Calculated properties

## SrV4O9 [P4/n], (001) surface, ending in Sr over 4 O and 4 V
r2SCAN+U results
magnetization integrated within the sphere around each topmost V atom: 0.71 μ_B

## SrCr2As2 [I4/mmm], (103) surface, ending in Cr over As
DFT-r2SCAN results
magnetization integrated within the sphere around each topmost Cr atom: 3.39 μ_B